Within r2SCAN+rVV10 with HSE06 band edges, tetragonal AgGaSe2(110) covered by orthorhombic TaB(010) (remark: this method failed a lab check: a barrier's change between two metals on one substrate) is found to have an n-type SBH of 0.37 eV and a p-type SBH of 1.02 eV.
the VNi2Ga/AlGaN2(0001) interface was studied in r2SCAN with HSE06 band edges (remark: this method failed its lab check), where its n-type SBH equals 1.51 eV and its p-type SBH equals 2.67 eV.
Within r2SCAN+rVV10 with HSE06 band edges, cubic HfO2(111) covered by hexagonal C(0001) (remark: this method failed a lab check: a barrier's change between two metals on one substrate) is found to have an n-type SBH of 1.83 eV and a p-type SBH of 3.60 eV. Experiment gives C on HfO2 a Schottky barrier for electrons of 2.05 eV (graphene contact). Experiment gives the interface of C with HfO2 a valence band offset of 2.6 eV (C's edge is the higher, 120 C ALD film on H-terminated diamond).
Ru2Si on Si(111), with segregated Sb was studied in r2SCAN with HSE06 band edges (remark: this method failed its lab check), where its n-type SBH equals 0.49 eV and its p-type SBH equals 0.63 eV.
RuAl on InGaAs2(001) was studied in r2SCAN with HSE06 band edges (remark: this method failed a lab check: a barrier's change between two contacts on one III–V crystal; this method failed a lab check: a barrier's change between two nitrides or other such compounds on Si or Ge), where its n-type SBH equals -0.02 eV and its p-type SBH equals 0.54 eV.
Y2In on InGaP2(001) was studied in r2SCAN with HSE06 band edges (remark: this method failed its lab check), where its n-type SBH equals 0.20 eV and its p-type SBH equals 1.53 eV.
Within r2SCAN with HSE06 band edges, the C49-TiSi2/Si(001) interface, with S segregation (remark: this method failed its lab check) is found to have an n-type SBH of 0.45 eV and a p-type SBH of 0.67 eV.
Within r2SCAN+rVV10 with HSE06 band edges, a Ti(10-10) contact to monolayer SnSe (remark: the sheet didn't stay whole; this method failed a lab check: a barrier's change between two contacts, against spectra) is found to have an n-type SBH of 0.511 eV and a p-type SBH of 1.034 eV.
Within r2SCAN with HSE06 band edges, Rh2P on 4H-SiC(0001) (remark: this method failed its lab check) is found to have an n-type SBH of 1.37 eV and a p-type SBH of 1.77 eV.
Within r2SCAN+rVV10 with HSE06 band edges, monoclinic Sb2AsS2(20-1) covered by hexagonal WN(10-10) (remark: this method failed a lab check: a barrier's change between two metals on one substrate) is found to have an n-type SBH of 0.62 eV and a p-type SBH of -0.01 eV.
the NiSb2/Ge(001) interface was studied in r2SCAN with HSE06 band edges (remark: this method failed its lab check), where its n-type SBH equals 0.68 eV and its p-type SBH equals -0.03 eV.
the TiSi2/In2AsP(001) interface was studied in r2SCAN with HSE06 band edges (remark: this method failed a lab check: a barrier's change between two contacts on one III–V crystal; this method failed a lab check: a barrier's change between two nitrides or other such compounds on Si or Ge), where its n-type SBH equals -0.28 eV and its p-type SBH equals 1.03 eV.
the TaNi2/6H-SiC(0001) interface was studied in r2SCAN with HSE06 band edges (remark: this method failed its lab check), where its n-type SBH equals 1.31 eV and its p-type SBH equals 1.60 eV.
Within r2SCAN+rVV10 with HSE06 band edges, orthorhombic Ba2ZnAs2(010) covered by hexagonal TaSi2(10-10) (remark: this method failed a lab check: a barrier's change between two metals on one substrate) is found to have an n-type SBH of 0.12 eV and a p-type SBH of 1.00 eV.
Within r2SCAN with HSE06 band edges, the Au5Sn/InGaP2(001) interface (remark: this method failed its lab check) is found to have an n-type SBH of 1.01 eV and a p-type SBH of 0.72 eV.
Within r2SCAN+rVV10 with HSE06 band edges, orthorhombic Ag5SbS4(010) covered by cubic HoS(100) (remark: this method failed a lab check: a barrier's change between two metals on one substrate; 4f levels left out) is found to have an n-type SBH of 0.09 eV and a p-type SBH of 1.39 eV.
Within r2SCAN+rVV10 with HSE06 band edges, rhombohedral KYS2(10-11) covered by cubic TiC(100) (remark: this method failed a lab check: a barrier's change between two metals on one substrate) is found to have an n-type SBH of 1.32 eV and a p-type SBH of 1.93 eV.
the HfGe/Cd2SeTe(110) interface was studied in r2SCAN with HSE06 band edges (remark: this method failed its lab check), where its n-type SBH equals -0.24 eV and its p-type SBH equals 1.34 eV.
phosphorus replacing silicon at the interface of C54 TiSi2(111) on Si(001) (1.12×10¹⁴ per cm²) was studied in HSE06 (remark: an idealized interface; the same calculation in r2SCAN failed its lab check), where its electron SBH equals 0.44 eV and its hole Schottky barrier height equals 0.71 eV.
Within r2SCAN with HSE06 band edges, the TaSi2/4H-SiC(000-1) interface (remark: this method failed its lab check) is found to have an n-type SBH of 1.29 eV and a p-type SBH of 1.85 eV. Experimentally, TaSi2 on SiC (6H) has a Schottky barrier for electrons of 1.8 eV ((000-1) face, n-type, C-face, as-deposited contact).
the TiB2/6H-SiC(0001) interface was studied in r2SCAN with HSE06 band edges (remark: this method failed its lab check), where its n-type SBH equals 0.76 eV and its p-type SBH equals 2.14 eV.
Within r2SCAN with HSE06 band edges, the TiSi2/Si(001) interface, with S segregation (remark: this method failed its lab check) is found to have an n-type SBH of 0.40 eV and a p-type SBH of 0.72 eV.
Within r2SCAN with HSE06 band edges, the Sn/GaN(000-1) interface (remark: this method failed its lab check) is found to have an n-type SBH of 0.96 eV and a p-type SBH of 2.19 eV.
In(101) on ZnO(11−20) (wurtzite structure) was studied in r2SCAN+rVV10 with HSE06 band edges, where its n-type SBH equals -0.04 eV. In the lab, In on ZnO shows a Schottky barrier for electrons of 0.3 eV (300 K, n-type, highest reported value).